Relaxed structures from a DFT study of Al on Si's site at the C core of the 30° Shockley partial in SiC (F-43m)

They can include metastable forms and reference structures, such as a clean host or a free molecule. Learned potentials proposed many of the starting structures, and made any amorphous part.

The defect in the dipole's cell (AlC288Si287, charge -1), relaxed in r2SCAN:
576
Lattice="16.4965 -15.1155 0.7512 15.6266 15.1155 -0.6638 0 0 12.3218" pbc="T T T"
C 9.608 7.23 -0.272
Si 20.341 5.347 -0.167
C 20.322 7.223 -0.173
Si 11.404 7.853 -0.188
Si 22.092 7.86 -0.229
C 11.423 9.748 -0.167
C 16.854 2.197 -0.055
Si 13.272 2.826 -0.092
Si 18.617 2.831 -0.08
C 13.225 4.712 -0.142
C 18.573 4.713 -0.124
Si 15.004 5.338 -0.122
C 14.987 7.223 -0.132
Si 16.767 7.85 -0.128
C 16.77 9.733 -0.104
Si 13.22 10.371 -0.106
Si 18.548 10.361 -0.123
C 18.564 12.236 -0.072
Si 11.675 0.303 0.033
Si 16.935 0.312 0.03
C 13.267 12.261 -0.036
Si 15.068 12.898 -0.016
C 9.994 -0.358 0.097
Si 9.983 -2.249 0.219
Si 20.632 -2.187 0.179
C 22.519 -5.331 0.319
C 8.278 -3.015 0.34
C 24.321 -2.759 0.334
Si 8.254 -4.823 0.356
Si 24.314 -4.681 0.388
C 6.463 -5.396 0.451
Si 4.703 -2.231 0.536
C 4.71 -0.382 0.595
Si 26.149 -2.174 0.654
Si 3.065 0.302 0.74
C 31.679 -0.322 0.847
Si 29.929 0.317 0.898
C 3.245 2.204 0.923
C 26.302 -0.285 0.956
Si 5.078 2.815 1.007
Si 26.524 2.894 1.137
C 5.097 4.722 1.06
C 7.423 -0.534 1.187
C 26.545 4.765 1.168
Si 6.905 5.32 1.195
Si 8.709 7.874 1.242
C 8.789 2.15 1.32
C 24.752 2.347 1.256
C 10.528 4.705 1.33
Si 22.995 5.388 1.286
C 22.984 7.253 1.293
Si 10.562 2.81 1.384
Si 21.272 2.846 1.401
C 15.904 4.711 1.427
C 21.236 4.728 1.364
Si 12.314 5.335 1.381
Si 17.678 5.34 1.416
C 12.306 7.227 1.366
C 17.658 7.222 1.407
Si 14.093 7.852 1.405
Si 19.434 7.853 1.378
C 14.106 9.742 1.433
C 19.431 9.73 1.399
Si 15.893 10.37 1.448
C 23.087 -0.309 1.49
C 14.182 2.196 1.473
C 19.516 2.205 1.465
Si 15.951 2.826 1.473
C 15.932 12.259 1.51
Si 17.725 12.895 1.497
C 12.527 -0.323 1.616
C 17.845 -0.317 1.583
Si 9 0.263 1.55
Si 14.279 0.31 1.581
Si 19.6 0.32 1.551
Si 24.727 0.529 1.592
C 14.401 -12.902 1.694
Si 16.188 -12.274 1.675
C 16.232 -10.382 1.733
Si 18.021 -9.758 1.747
Si 16.219 -4.719 1.738
C 16.173 -2.834 1.687
Si 12.606 -2.208 1.702
Si 17.941 -2.202 1.683
Si 12.691 -9.737 1.779
C 12.691 -7.856 1.795
C 18.032 -7.864 1.767
Si 14.465 -7.231 1.765
Si 19.821 -7.238 1.803
C 14.446 -5.347 1.751
C 19.81 -5.345 1.782
Si 10.885 -4.732 1.811
Si 21.597 -4.711 1.83
C 10.853 -2.851 1.774
C 21.556 -2.821 1.764
Si 7.363 -2.292 1.813
Si 23.333 -2.158 1.785
C 23.416 -7.881 1.92
Si 9.136 -7.247 1.894
C 9.125 -5.383 1.904
C 25.22 -5.328 1.965
Si 5.576 -4.752 2.007
C 5.588 -2.885 2.035
Si 27.026 -4.725 2.113
Al 5.813 0.27 2.136
C 27.065 -2.832 2.189
Si 28.885 -2.216 2.264
C 2.19 -0.328 2.281
Si 0.449 0.312 2.328
C 29.028 -0.322 2.417
Si 27.297 0.324 2.505
C 6.007 2.24 2.542
C 27.378 2.225 2.646
Si 25.662 5.385 2.731
Si 7.805 2.76 2.781
Si 23.891 2.948 2.825
C 7.827 4.685 2.771
C 23.877 4.799 2.814
Si 9.609 5.328 2.842
C 9.613 7.237 2.809
Si 22.095 7.87 2.849
C 22.164 2.225 2.941
C 13.221 4.708 2.939
Si 20.343 5.351 2.912
C 14.988 7.223 2.949
C 20.324 7.229 2.907
Si 11.405 7.858 2.892
C 11.422 9.754 2.914
Si 22.224 0.333 3.041
C 11.483 2.186 2.967
C 16.857 2.198 3.024
Si 13.263 2.819 2.991
Si 18.619 2.832 3
C 18.575 4.715 2.956
Si 15.002 5.336 2.959
Si 16.769 7.853 2.952
C 16.777 9.739 2.977
Si 13.218 10.373 2.975
Si 18.559 10.37 2.957
C 13.259 12.264 3.048
C 18.596 12.253 3.01
C 15.192 -0.32 3.127
C 20.486 -0.309 3.119
Si 11.578 0.304 3.128
Si 16.944 0.312 3.109
Si 15.059 12.899 3.065
C 17.06 -12.905 3.204
Si 18.865 -12.283 3.219
C 13.511 -2.84 3.241
C 18.854 -2.831 3.249
Si 15.27 -2.205 3.214
C 9.788 -0.34 3.21
Si 13.53 -12.266 3.253
C 13.568 -10.376 3.303
C 18.907 -10.384 3.287
Si 15.349 -9.75 3.282
Si 20.706 -9.762 3.344
C 15.355 -7.861 3.302
Si 11.802 -7.234 3.347
Si 17.137 -7.236 3.303
C 11.786 -5.357 3.337
C 17.121 -5.347 3.287
Si 13.551 -4.722 3.291
Si 18.901 -4.719 3.305
Si 9.938 -2.215 3.306
Si 20.628 -2.193 3.264
C 10.033 -7.867 3.407
C 20.721 -7.861 3.358
Si 22.517 -7.237 3.433
C 22.522 -5.326 3.399
Si 8.215 -4.729 3.445
C 8.177 -2.815 3.44
C 24.331 -2.748 3.411
C 6.456 -5.375 3.531
Si 24.318 -4.676 3.467
Si 4.762 -2.222 3.634
Si 26.18 -2.185 3.731
C 4.888 -0.364 3.799
Si 3.149 0.297 3.825
C 31.653 -0.322 3.932
C 26.419 -0.317 4.048
Si 29.908 0.318 3.988
Si 24.774 0.527 3.956
C 3.261 2.203 3.997
Si 5.084 2.825 4.054
C 5.101 4.728 4.147
Si 26.538 2.901 4.222
C 26.551 4.769 4.249
C 24.781 2.341 4.342
Si 6.907 5.323 4.268
Si 8.709 7.876 4.321
C 8.751 2.133 4.419
C 10.52 4.696 4.412
C 21.234 4.729 4.444
Si 22.993 5.391 4.372
C 12.303 7.223 4.445
C 22.983 7.256 4.373
C 19.512 2.205 4.545
Si 10.547 2.796 4.471
Si 21.268 2.847 4.484
C 15.905 4.71 4.507
Si 12.31 5.329 4.463
Si 17.678 5.34 4.496
C 17.658 7.222 4.488
Si 14.092 7.85 4.485
Si 19.432 7.85 4.459
C 14.106 9.74 4.512
C 19.428 9.726 4.483
Si 15.894 10.37 4.526
C 23.197 -0.272 4.596
Si 14.281 0.309 4.642
Si 19.588 0.321 4.64
C 14.183 2.195 4.55
Si 15.952 2.825 4.552
C 15.933 12.259 4.586
Si 17.722 12.9 4.569
C 12.532 -0.327 4.662
C 17.837 -0.318 4.667
C 14.394 -12.902 4.775
Si 16.183 -12.272 4.755
C 16.229 -10.38 4.814
Si 18.019 -9.754 4.826
C 18.032 -7.86 4.847
Si 14.466 -7.231 4.847
C 14.446 -5.347 4.833
Si 16.219 -4.72 4.82
C 10.855 -2.858 4.829
C 16.172 -2.834 4.769
C 21.573 -2.808 4.844
Si 12.607 -2.212 4.769
Si 17.939 -2.203 4.766
Si 8.918 0.265 4.815
Si 12.695 -9.734 4.86
C 12.693 -7.855 4.878
Si 19.822 -7.234 4.884
C 9.125 -5.383 4.948
C 19.814 -5.339 4.863
Si 10.887 -4.736 4.878
Si 21.604 -4.703 4.911
Si 23.363 -2.14 4.873
C 23.417 -7.878 5.001
Si 9.136 -7.248 4.954
C 25.219 -5.327 5.046
Si 5.574 -4.767 5.099
Si 7.332 -2.294 5.093
Si 27.024 -4.726 5.198
C 5.578 -2.908 5.151
C 27.06 -2.833 5.283
C 2.183 -0.321 5.336
Si 28.878 -2.209 5.352
Si 0.444 0.316 5.391
Si 5.695 0.282 5.376
C 29.004 -0.315 5.52
Si 27.25 0.336 5.605
C 5.952 2.178 5.617
C 7.331 -0.488 5.681
C 27.377 2.229 5.732
Si 25.657 5.387 5.81
Si 7.791 2.756 5.873
Si 23.896 2.906 5.893
C 7.807 4.674 5.852
C 23.881 4.777 5.889
Si 9.603 5.321 5.923
C 9.608 7.231 5.889
Si 22.093 7.859 5.931
C 11.5 2.186 6.045
C 22.16 2.226 6.016
C 13.224 4.711 6.019
C 18.573 4.713 6.037
Si 15.004 5.337 6.039
Si 20.341 5.347 5.993
C 14.987 7.224 6.029
C 20.322 7.224 5.988
Si 11.404 7.853 5.973
Si 16.768 7.852 6.033
C 11.423 9.748 5.994
Si 18.55 10.364 6.037
Si 22.257 0.344 6.103
C 16.854 2.197 6.106
Si 13.271 2.824 6.069
Si 18.617 2.831 6.081
C 16.772 9.736 6.058
Si 13.22 10.371 6.054
C 18.568 12.247 6.091
C 13.266 12.261 6.126
Si 15.067 12.899 6.145
C 15.175 -0.32 6.208
C 20.503 -0.303 6.182
Si 11.664 0.3 6.197
Si 16.935 0.311 6.191
C 17.06 -12.902 6.28
Si 13.529 -12.267 6.338
Si 18.864 -12.277 6.291
C 13.501 -2.836 6.322
C 18.857 -2.829 6.327
Si 15.264 -2.205 6.295
Si 20.632 -2.187 6.34
C 9.971 -0.363 6.268
C 13.568 -10.376 6.385
C 18.906 -10.382 6.365
Si 15.349 -9.75 6.364
Si 20.704 -9.761 6.423
C 15.356 -7.861 6.383
C 20.72 -7.861 6.441
Si 11.798 -7.231 6.427
Si 17.138 -7.235 6.384
C 11.778 -5.352 6.417
C 17.122 -5.346 6.368
Si 13.547 -4.72 6.371
Si 18.903 -4.718 6.385
Si 9.986 -2.252 6.382
C 10.024 -7.855 6.486
Si 22.516 -7.239 6.513
C 22.519 -5.329 6.481
Si 8.253 -4.815 6.52
Si 24.314 -4.68 6.549
C 8.273 -2.996 6.512
C 24.321 -2.759 6.495
C 6.464 -5.396 6.611
Si 4.708 -2.232 6.709
Si 26.149 -2.173 6.814
C 4.732 -0.338 6.844
Si 3.045 0.316 6.913
C 31.675 -0.321 7.011
C 26.301 -0.285 7.116
Si 29.926 0.317 7.061
C 3.235 2.21 7.083
Si 5.059 2.818 7.144
C 5.097 4.716 7.227
Si 26.524 2.893 7.297
C 26.546 4.764 7.328
C 7.367 -0.504 7.42
C 24.751 2.347 7.417
Si 6.903 5.317 7.354
Si 22.996 5.387 7.446
Si 8.707 7.872 7.403
C 8.785 2.144 7.48
Si 10.563 2.807 7.545
C 10.525 4.702 7.49
C 21.236 4.727 7.525
Si 12.312 5.333 7.543
C 12.304 7.225 7.527
C 22.985 7.251 7.453
Si 19.433 7.851 7.539
C 14.182 2.195 7.633
C 19.516 2.205 7.626
Si 15.951 2.825 7.634
Si 21.272 2.845 7.561
C 15.904 4.71 7.588
Si 17.678 5.34 7.577
C 17.658 7.222 7.568
Si 14.092 7.851 7.566
C 14.105 9.741 7.594
C 19.431 9.729 7.559
Si 15.893 10.37 7.609
C 17.845 -0.317 7.743
C 23.087 -0.309 7.651
Si 8.999 0.266 7.726
Si 14.279 0.309 7.74
Si 19.6 0.32 7.711
C 15.932 12.259 7.672
Si 17.722 12.896 7.66
Si 16.186 -12.273 7.836
C 16.173 -2.834 7.847
Si 17.942 -2.202 7.844
C 12.526 -0.326 7.774
Si 24.727 0.529 7.753
C 14.4 -12.902 7.856
C 16.23 -10.381 7.895
Si 18.019 -9.756 7.908
Si 12.691 -9.737 7.94
C 18.031 -7.863 7.929
Si 14.465 -7.232 7.926
C 14.446 -5.348 7.911
C 19.81 -5.344 7.944
Si 16.22 -4.72 7.899
C 10.857 -2.855 7.933
C 21.556 -2.821 7.925
Si 12.608 -2.21 7.862
Si 23.333 -2.158 7.947
C 12.691 -7.857 7.956
Si 19.819 -7.237 7.966
Si 10.888 -4.736 7.971
Si 21.597 -4.711 7.992
Si 7.359 -2.307 7.994
C 23.415 -7.884 8.082
Si 9.137 -7.25 8.053
C 9.127 -5.384 8.062
C 25.219 -5.33 8.126
Si 5.578 -4.765 8.167
C 5.591 -2.897 8.196
Si 27.025 -4.727 8.273
C 27.064 -2.833 8.35
Si 5.794 0.27 8.285
Si 28.883 -2.216 8.425
C 2.184 -0.326 8.446
Si 0.44 0.314 8.493
C 29.024 -0.322 8.578
Si 27.294 0.324 8.666
C 5.99 2.153 8.676
C 27.377 2.225 8.807
Si 7.816 2.74 8.946
C 7.813 4.664 8.931
Si 25.662 5.384 8.891
Si 23.891 2.947 8.986
C 23.877 4.798 8.975
Si 9.605 5.318 9.004
C 9.608 7.228 8.97
Si 22.096 7.865 9.01
C 11.484 2.183 9.127
C 22.163 2.224 9.102
C 13.22 4.707 9.1
C 18.575 4.715 9.116
Si 15.002 5.336 9.12
Si 20.343 5.349 9.073
C 14.988 7.223 9.109
C 20.324 7.227 9.067
Si 11.403 7.854 9.053
Si 16.769 7.852 9.113
C 16.777 9.739 9.138
C 11.419 9.751 9.075
Si 13.216 10.371 9.136
Si 18.56 10.368 9.119
Si 22.223 0.332 9.202
C 16.857 2.198 9.185
Si 13.265 2.818 9.152
Si 18.619 2.832 9.16
C 13.257 12.263 9.208
C 18.6 12.257 9.169
Si 15.056 12.898 9.227
C 15.194 -0.32 9.285
C 20.486 -0.309 9.28
Si 11.586 0.3 9.289
Si 16.945 0.312 9.269
C 17.058 -12.904 9.367
Si 13.529 -12.266 9.415
Si 18.859 -12.279 9.382
Si 15.347 -9.75 9.444
C 17.12 -5.346 9.449
C 13.512 -2.841 9.402
C 18.853 -2.831 9.41
Si 15.271 -2.206 9.375
Si 20.628 -2.193 9.426
C 9.798 -0.346 9.365
C 13.567 -10.376 9.465
C 18.905 -10.385 9.45
Si 20.703 -9.767 9.508
C 15.354 -7.861 9.463
C 20.721 -7.865 9.52
Si 11.803 -7.236 9.508
Si 17.136 -7.235 9.465
C 11.787 -5.359 9.497
Si 13.552 -4.723 9.452
Si 18.901 -4.718 9.466
Si 9.945 -2.223 9.466
C 10.034 -7.87 9.566
Si 22.516 -7.24 9.595
C 22.521 -5.329 9.56
Si 8.22 -4.741 9.605
Si 24.317 -4.678 9.629
C 8.185 -2.831 9.598
C 24.33 -2.749 9.572
C 6.458 -5.381 9.69
Si 4.772 -2.243 9.785
Si 26.178 -2.186 9.893
C 4.952 -0.352 9.874
Si 3.15 0.296 9.978
C 31.646 -0.323 10.092
Si 29.903 0.318 10.149
Si 24.773 0.527 10.118
C 26.417 -0.318 10.209
C 3.262 2.194 10.157
Si 5.079 2.799 10.227
C 5.105 4.705 10.3
Si 26.538 2.901 10.383
C 26.551 4.769 10.411
Si 6.906 5.314 10.433
C 24.781 2.341 10.503
Si 22.993 5.39 10.533
C 22.983 7.254 10.534
Si 8.707 7.871 10.483
C 8.754 2.125 10.578
Si 10.55 2.794 10.633
Si 21.267 2.847 10.645
C 10.518 4.693 10.573
C 21.234 4.728 10.606
Si 12.309 5.328 10.624
C 12.302 7.222 10.606
C 17.657 7.221 10.648
Si 14.091 7.849 10.646
Si 19.432 7.849 10.62
C 19.428 9.724 10.643
C 14.185 2.195 10.711
C 19.512 2.205 10.706
Si 15.953 2.825 10.713
C 15.905 4.71 10.667
Si 17.678 5.339 10.657
C 14.105 9.739 10.672
Si 15.893 10.369 10.688
C 15.932 12.257 10.745
Si 17.722 12.897 10.732
C 12.541 -0.327 10.82
C 17.837 -0.317 10.828
C 23.196 -0.273 10.757
Si 14.286 0.309 10.802
Si 19.588 0.321 10.801
C 14.393 -12.902 10.937
Si 16.182 -12.272 10.918
C 16.171 -2.834 10.931
Si 12.609 -2.212 10.929
Si 17.939 -2.202 10.927
C 16.228 -10.38 10.975
Si 18.018 -9.755 10.99
Si 12.694 -9.734 11.022
C 12.692 -7.855 11.039
C 18.032 -7.861 11.009
Si 14.466 -7.23 11.008
Si 19.821 -7.235 11.045
C 14.446 -5.346 10.995
C 19.814 -5.34 11.023
Si 10.888 -4.738 11.039
Si 16.219 -4.719 10.981
C 10.858 -2.86 10.989
C 21.573 -2.808 11.005
Si 23.362 -2.14 11.034
Si 8.935 0.253 10.971
Si 9.137 -7.254 11.114
C 9.129 -5.393 11.106
Si 21.603 -4.704 11.072
C 23.416 -7.886 11.161
C 25.218 -5.33 11.207
Si 7.343 -2.309 11.246
Si 5.576 -4.772 11.257
C 5.582 -2.915 11.302
Si 27.023 -4.728 11.359
C 27.059 -2.834 11.443
Si 28.877 -2.21 11.514
C 2.183 -0.324 11.48
Si 0.445 0.314 11.545
Si 5.726 0.266 11.543
C 29.003 -0.316 11.682
C 7.364 -0.508 11.816
Si 27.249 0.336 11.767
C 5.962 2.167 11.781
C 27.377 2.229 11.893
Si 7.798 2.75 12.04
C 7.808 4.671 12.013
Si 25.657 5.387 11.972
Si 23.896 2.906 12.055
C 23.881 4.777 12.051
Si 9.603 5.32 12.086
C 11.504 2.189 12.206
C 22.16 2.225 12.177
C 20.502 -0.303 12.343
Si 22.257 0.344 12.265
C 17.062 -12.904 12.44
C 15.176 -0.319 12.37
Si 13.528 -12.267 12.499
Si 18.868 -12.284 12.46
C 13.567 -10.376 12.547
C 18.908 -10.387 12.524
Si 15.348 -9.75 12.525
C 15.356 -7.861 12.544
Si 17.137 -7.235 12.545
C 17.122 -5.346 12.529
Si 13.546 -4.719 12.533
Si 18.903 -4.718 12.546
C 13.501 -2.835 12.484
C 18.857 -2.829 12.488
Si 15.264 -2.204 12.456
Si 20.706 -9.769 12.583
C 10.024 -7.855 12.649
C 20.721 -7.866 12.596
Si 11.797 -7.231 12.59
C 11.777 -5.351 12.58
Si 22.516 -7.242 12.674
